Within r2SCAN+rVV10, a loss peak (mostly the O-H stretch of weakly hydrogen-bonded OH bonded to Si) in the infrared difference spectrum (after less before, reacting groups only, field normal to the surface, 20 cm-1 line width) of the step Zn-O-H* + HfCl4 → Zn-O-HfCl3* + HCl (earlier: ZnMe2 binds at O-H and loses Me as CH4, then H2O replaces the grafted group's Me with OH, releasing CH4) on OH-terminated α-cristobalite SiO<sub>2</sub>(101) with 4.9 single Si-OH groups per nm² (1.6 nm² supercell) (remark: not checked against measurements; the product may have lower forms) is found to have a loss of infrared intensity per cell, expressed as that of a single line of equal height of 16 km/mol.
the reaction SiH4* → SiH3* + H* on Si-terminated TaSi2(10-12) precovered with 9.2 Cl per nm² (1.53 nm² cell) was studied in harmonic transition-state theory on r2SCAN+rVV10//rev-vdW-DF2 (remark: the same calculation in rev-vdW-DF2 missed its lab check on clean surfaces' barriers; the surface itself rearranges; an adsorbed state may be short-lived; the layer has a lower arrangement that the search missed; the layer rearranges into a higher form than its reference, and a lower one may exist; may include a further rebuilding of the surface; the layer is metastable), where its log10 of the forward rate constant in s⁻¹ at 200 °C equals 0.5, its log10 of the forward rate constant in s⁻¹ at 300 °C equals 2.0 and its log10 of the forward rate constant in s⁻¹ at 400 °C equals 3.1.
The reaction Al-N + NH3 → Al-NH2 + H-N of one molecule with one Al-N bond in Al<sub>3</sub>O<sub>3</sub>N with an amorphous structure (at one 1.88 Å bond picked for a low transition state and for a low product, with the attacked Al bonded to 4 O and 1 N, and the leaving N to 4 Al at angles of 89°, 109° and 110° to the bond, before the molecule comes) was studied in r2SCAN+rVV10 (remark: a learned potential made the glass), where its Bader charge on Al at the site of attack equals 2.49 e and its leaving N Bader charge equals -2.37 e.
acid hydrolysis of the Si–N bond in the SiCN cluster model Si(OH)<sub>3</sub>-N(CH<sub>3</sub>)SiH<sub>3</sub> by aqueous H<sub>3</sub>O⁺ (extra explicit waters: 3, etchant: 1 M, mechanism: associative) was studied in ωB97M-V/SMD//B3LYP-D4 (remark: this method missed its lab check; ωB97M-V's Si-N barriers are far below those from measured etch rates), where its activation free energy at 25 °C (largest rise from the reactants or any earlier minimum) equals 32.2 kJ mol⁻¹, its log10 of the pseudo-first-order Eyring rate constant per bond in s⁻¹ at 25 °C and 1 mol/L etchant equals 7.2 and its log10 k<sub>Eyring</sub> (second order, per bond, k in L mol⁻¹ s⁻¹, dilute limit, 25 °C) equals 7.2.
Within binary-encounter-Bethe (BEB) theory on G0W0 levels//ωB97X-D3(BJ), gaseous W(NtBu)(NMe2)2 (name: (tert-butylimido)bis(dimethylamido)tungsten) (remark: not checked against measurements) is found to have a total ionisation cross section σ<sub>ion</sub> for 50 eV electrons of 37.6 Å², a total ionisation cross section σ<sub>ion</sub> for 70 eV electrons of 39.1 Å², a total ionisation cross section σ<sub>ion</sub> for 100 eV electrons of 37.6 Å², a total ionisation cross section σ<sub>ion</sub> for 200 eV electrons of 29.4 Å², a total ionisation cross section σ<sub>ion</sub> for 500 eV electrons of 17.1 Å² and a total ionisation cross section σ<sub>ion</sub> for 1000 eV electrons of 10.3 Å².
Within DD-PBE0 on HSE06 geometries, a Re atom occupying a Ga lattice site (Re<sub>Ga</sub>) in monoclinic Ga<sub>2</sub>O<sub>3</sub> (charge +2, spin 1, on the Ga site with 6 O at a mean 2.00 Å, about C1 symmetry, nucleus: Ga with 6 O at 1.90 to 2.18 Å, 3.14 Å from the atom with the most spin) (remark: the isotropic part lacks core polarization) is found to have a gallium-69 contact hyperfine constant of 61.4 MHz and an axial hyperfine coupling constant b of ⁶⁹Ga (with A∥ = a + 2b) of 2.01 MHz.
Within r2SCAN+rVV10, a zero-bias junction of FE Hf<sub>0.5</sub>Zr<sub>0.5</sub>O<sub>2</sub>(001) (Pca2_1) with N-terminated TiN(111) on both sides (10 cation planes thick, ordered alloy, rock-salt TiN strained to fit the film, abrupt single-domain model, polarization counted from cubic fluorite, at the interface that the polarization points away from) (remark: not checked against measurements; an electrode reconstructed) is found to have an areal number density of film O to electrode Ti contacts of 8.8 per nm², a shortest contact distance between film O and electrode Ti atoms of 1.94 Å, a mean contact distance d(O_film–Ti_electrode) of 2.06 Å, an areal number density of film Hf to electrode Ti contacts of 5.0 per nm², a shortest contact distance between film Hf and electrode Ti atoms of 3.09 Å and a mean contact distance d(Hf_film–Ti_electrode) of 3.50 Å.
polar orthorhombic (Pca21) ZrO<sub>2</sub> with In on 6.25% of the cation sites and compensating vacancies on 1.56% of the O sites ((111) thin film, in-plane biaxial strain -2%, one Zr<sub>30</sub>In<sub>2</sub>O<sub>63</sub> quasirandom supercell, homogeneous ferroelectric switching along the polar/spacer layer-exchange path) was studied in HSE06 on r2SCAN+rVV10 geometries (remark: not checked against measurements), where its ΔE<sub>sw</sub> (switching barrier) equals 25.2 meV per formula unit.
The O–Mg complex (O<sub>C</sub>–Mg<sub>C</sub>) in diamond (C) (charge state 0, S = 1, approximately Cs symmetry) was studied in HSE (remark: such values missed their lab check; the ground state is unsure; not corrected for spin contamination), where its electron spin dipole-dipole part of the fine-structure parameter D equals -3112 MHz and its absolute value of the rhombic ZFS parameter E (spin-spin part) equals 253 MHz.
The N–As complex (N<sub>i</sub>–As<sub>Si</sub>) in 4H-SiC in P6<sub>3</sub>mc, no. 186 (4H polytype, charge +1, C1 symmetry, local vibrational mode: the highest of 4, mainly a stretch of C-N) was studied in HSE06 at r2SCAN's lattice, where its ν<sub>harm</sub> equals 1426 1/cm.
Within r²SCAN, interstitial Be at the threading screw (c-type) dislocation in GaN in P6<sub>3</sub>mc, no. 186 (pure screw, b = [0001] along its own line, minimum-energy core found, single defect in a cell 10.4 Å long along the line) (remark: this method missed its lab check in Si) is found to have an E<sub>b</sub> to the dislocation (E<sub>b</sub> > 0 attractive), E<sub>F</sub> at midgap, q<sub>core</sub> = 0, q<sub>bulk</sub> = +2 of 2.98 eV and a binding energy to the dislocation in charge state +2 (positive = attractive) of 2.42 eV.
Within r2SCAN molecular dynamics, one impact of a neutral 25 eV H atom on F/Si(100) at a coverage of 13.5 atoms/nm² (starting from the clean p(2×2) buckled-dimer surface) (perpendicular incidence, aimed 0.1 Å off the highest Si atom, path 1.30 Å from F (0.8 Å above the top) and 1.50 Å from F (0.6 Å above the top), substrate at 0 K, depths from the host's highest atom, positive downward, negative above) (remark: the pseudopotentials make the closest collision's repulsion too low; one trajectory, not a mean) is found to have a projectile kinetic energy E<sub>k</sub> at time 5.7 fs of 19.11 eV, a projectile kinetic energy E<sub>k</sub> at time 6.7 fs of 21.55 eV, a projectile kinetic energy E<sub>k</sub> at time 7.7 fs of 21.88 eV and a projectile kinetic energy E<sub>k</sub> at time 8.6 fs of 21.92 eV.
The H–vacancy complex (H<sub>i</sub>–V<sub>Al</sub>) in theta-Al<sub>2</sub>O<sub>3</sub> (charge 0, spin 1, on the Al site with 4 O at a mean 1.77 Å, about C1 symmetry, nucleus: O with 3 Al at 1.80 to 1.94 Å, 4.78 Å from the atom with the most spin) was studied in HSE, where its ¹⁷O isotropic hyperfine coupling constant equals -25.3 MHz, its uniaxial hyperfine constant b of the oxygen-17 nucleus (A∥ = a + 2b) equals -37.9 MHz, its ¹⁷O NQCC equals -6.38 MHz, its asymmetry parameter of the electric-field-gradient (EFG) tensor equals 0.42, its spin-up minus spin-down electron count in the atom's Voronoi cell equals 0.459 electrons and its local s-channel spin population (PAW-sphere projection) equals 0.010 electrons.
gaseous GaMe3(SMe2) (name: (dimethyl sulfide)trimethylgallium) was studied in G0W0@ωB97X-D3(BJ)//ωB97X-D3(BJ), where its IE of occupied level 1, numbered from the top with degenerate levels merged equals 9.1 eV.
Within ωB97M-V/SMD//B3LYP-D4, the aqueous cleavage of the Ga-O bond of Ga(OH)2(H2O)-OIn(OH)2(H2O) (a cluster model of an oxide of In, Ga, Zn or Sn, such as IGZO or ITO) by H2O2 (keeping its O-O bond) (plus 3 explicit H2O, etchant conc. 1 M, route beginning with attachment of the incoming group to the metal) (remark: this method missed its lab check; the metal has fewer neighbors than in many solids, so may react far more easily than its film; the metal may hold too few waters; ωB97M-V's barriers on metals are below measured ones; forms with a further bridge, which can be much lower, were left out) is found to have a gas-phase electronic energy term in the Gibbs free energy barrier ΔG‡ at 25 °C of 133.1 kJ mol⁻¹, a continuum solvation term of the activation Gibbs energy ΔG‡ at 25 °C of -87.0 kJ mol⁻¹, a ΔZPE‡ at 25 °C of -6.8 kJ mol⁻¹, a thermal enthalpy correction to ΔG‡ (excluding ZPE) at 25 °C of 1.6 kJ mol⁻¹ and a contribution of the entropy of activation to ΔG‡ at 25 °C (−TΔS‡) of -1.8 kJ mol⁻¹.
Within r²SCAN, dissolved Ge in IrSi in Pnma (rich limits set by the pure elements or spontaneous vacancies, ignoring other compounds) (remark: not checked against measurements; a lower, disordered structure isn't counted; this route is in doubt) is found to have an Ir-rich equilibrium activation enthalpy of interstitial diffusion, with its most stable site as the zero of energy of 4.15 eV and a Si-rich equilibrium activation enthalpy of interstitial diffusion, with its most stable site as the zero of energy of 2.76 eV.
The reaction Ge-Ge + CH3OH → Ge-OCH3 + H-Ge of one molecule with one Ge-Ge bond in amorphous GeSe (at one 2.6 Å bond picked as typical, with the attacked Ge bonded to 3 Se and 1 Ge, and the leaving Ge to 2 Se and 1 Ge at angles of 94° and 103° to the bond) was studied in rev-vdW-DF2 on r2SCAN+rVV10 geometries (remark: barely checked against measurements; a learned potential made the glass; probably about 0.2 eV too low, to judge by coupled cluster on molecules; the attacked bond doesn't fully break), where its E<sub>TS</sub> (vs. free gas + empty glass) equals 2.18 eV and its ΔE‡ relative to the molecule's lowest minimum beside the bond equals 1.93 eV.
Within LAK on r2SCAN geometries, a Ga atom (neighbours O at 1.84, 1.89 and 1.91 Å; H at 1.55 Å; nearest metal Zn at 2.95 Å; 1.55 Å from the defect) at an O vacancy holding one H (charge +1; as H on metal; the missing O was bonded to 1 In and 2 Ga; nearest metals Ga at 1.8 Å, Ga at 2.2 Å, In at 3.3 Å, In at 3.4 Å and Ga at 3.5 Å) in a-InGaZnO (In:Ga:Zn = 1:2:1) (remark: such values missed their lab check; a learned potential made the glass) is found to have a nuclear quadrupole coupling constant C_Q of ⁷¹Ga of -28.7 MHz and an EFG tensor asymmetry of 0.19.
A Cu atom occupying a La lattice site (Cu<sub>La</sub>) in hexagonal La<sub>2</sub>O<sub>3</sub> in P-3m1, no. 164 (charge -1, spin 1/2, about Cs symmetry, nucleus: La with 7 O at 2.36 to 2.82 Å, 4.03 Å from the atom with the most spin, mean of 2 alike) was studied in HSE, where its spin-up minus spin-down electron count in the atom's Voronoi cell equals 0.003 electrons, its integrated p spin density inside the atomic PAW sphere equals 0.001 electrons, its d-projected spin magnetization within the atom's PAW sphere equals 0.001 electrons and its f-electron spin density integrated over the atomic PAW sphere equals 0.001 electrons.
Sc migration by the vacancy mechanism in wurtzite ZnO in P63mc (path: the lowest for long-range travel within one plane, on Zn's site, paired with a vacancy of Zn, charge -1) was studied in HSE (remark: a rival form or path lies close; not checked against measurements), where its migration volume (positive if pressure raises the barrier) equals 2.5 Å3, its biaxial strain sensitivity of the activation energy for migration, (001) plane, tension positive equals 5 meV/%, its lowest (signed) strain coefficient of the migration energy among orientations, under uniaxial tension along [100] equals -4 meV/% and its max. dE_m/dε over orientations (uniaxial stress ∥ [100], tensile ε > 0) equals 10 meV/%.
Within RPBE//r2SCAN+rVV10, the reaction CH3* + H* → CH4(g) (recombinative desorption) at two bonded surface atoms (Ga-CH3 and P-H) on otherwise clean GaAs(110) (1.35 nm² cell) (remark: r2SCAN+rVV10 missed its lab check on barriers; a higher saddle may lie on the way) is found to have an E<sub>a</sub> of 1.81 eV and an energy barrier of the reverse surface reaction, from adsorbed products of 2.00 eV.
Within RPBE//rev-vdW-DF2, CH<sub>2</sub>C(C)CH<sub>2</sub> on the Al-terminated (110) surface of D0₂₃ ZrAl<sub>3</sub> (remark: the same calculation in rev-vdW-DF2 missed its lab check) is found to have a formation energy relative to CH<sub>4</sub>(g) and H<sub>2</sub>(g) of 5.33 eV.
Within r²SCAN, V_O near the SiO<sub>2</sub>/polar-face 4H-SiC interface (model 3) (0.6 Å into the amorphous SiO2 from interface 2, the C face, (000-1), of 4H-SiC against SiO2, total charge 0, reaction: Si-C + H2O → Si-OH + H-C) (remark: one path at one site in one model; the bonds that change differ from those named; may include a change elsewhere in the stack; only H's modes are counted, with one too many at the saddle; not checked against measurements) is found to have a forward-barrier shift from zero-point motion with hydrogen of -0.097 eV, a ΔE<sub>ZPE</sub>‡ (forward, D) of -0.069 eV, a ZPE correction to the reverse activation energy (H) of -0.067 eV, a zero-point vibrational energy correction to the reverse activation barrier, deuterium isotope of -0.048 eV, a zero-point energy of the products minus that of the reactants, with hydrogen of -0.029 eV and a reaction ZPE change, products minus reactants, with D of -0.021 eV.
Within ωB97X-D3(BJ), gaseous CH3GeH2SiCl(CH3)CH3 is found to have a molecular dipole moment of 1.82 D.